formula	symmetry	method	remark	result
lanthanum yttrium copper oxide (LaYCu2O4)	P-3m1	PBEsol	-	VRH shear modulus G 28.65 GPa; E_VRH 79.52 GPa; stiffness matrix element C11 170.0 GPa; stiffness matrix element C12 73.31 GPa; stiffness matrix element C13 88.77 GPa
Ti3VC3N	Amm2	SevenNet-l3i5 (machine-learned potential)	-	VRH shear modulus G 156.8 GPa; E_VRH 391.3 GPa; isotropic Poisson ratio (VRH) 0.247; longitudinal sound velocity vl (polycrystalline) 9.486 km/s; S-wave velocity of the polycrystalline material 5.495 km/s; Debye temperature from elastic wave velocities 849.3 K
Ba-Sr-Bi compound BaSr2Bi2	P-3m1	PBEsol	doubtful: it relaxed to a cell whose proportions differ from the given one's by over 8%	VRH shear modulus G 12.90 GPa; E_VRH 33.26 GPa; isotropic Poisson ratio (VRH) 0.289; longitudinal sound velocity vl (polycrystalline) 2.715 km/s; S-wave velocity of the polycrystalline material 1.478 km/s; Debye temperature from elastic wave velocities 142.2 K
La-Zn-Al-Sn compound La6Zn4AlSn	I4/mmm	SevenNet-l3i5 (machine-learned potential)	-	VRH shear modulus G 14.84 GPa; E_VRH 40.20 GPa; stiffness matrix element C11 74.11 GPa; stiffness matrix element C12 23.07 GPa; stiffness matrix element C13 41.50 GPa; stiffness matrix element C33 54.73 GPa
La3Fe6SiGe2	C2/m	PET-OMat-S (machine-learned potential)	-	VRH shear modulus G 36.41 GPa; E_VRH 96.33 GPa; highest zone-center phonon frequency of the computed cell 387.3 cm-1; mixing enthalpy with respect to R-3m LaFe2Si and R-3m LaFe2Ge -0.056 meV/atom; isotropic Poisson ratio (VRH) 0.323; longitudinal sound velocity vl (polycrystalline) 4.544 km/s
In5GaSb5As	P3m1	PBEsol	-	VRH shear modulus G 21.56 GPa; E_VRH 55.82 GPa; stiffness matrix element C11 77.33 GPa; stiffness matrix element C12 31.13 GPa; stiffness matrix element C13 26.81 GPa; stiffness matrix element C33 83.88 GPa
Sr2TlIO6	R3	PBEsol	-	VRH shear modulus G 24.54 GPa; E_VRH 63.97 GPa; stiffness matrix element C11 122.9 GPa; stiffness matrix element C12 67.65 GPa; stiffness matrix element C13 36.53 GPa
Ge7C	Pmm2	SevenNet-0 (machine-learned potential)	doubtful: it relaxed to a cell whose proportions differ from the given one's by over 8%	VRH shear modulus G 19.87 GPa; E_VRH 53.37 GPa; isotropic Poisson ratio (VRH) 0.343; empirical Vickers hardness estimate 3.000 GPa; longitudinal sound velocity vl (polycrystalline) 3.900 km/s; S-wave velocity of the polycrystalline material 1.906 km/s